rhombohedral TaWTi2C4 in #160
functional: RPA@r2SCAN
energy of formation: -0.64 eV per atom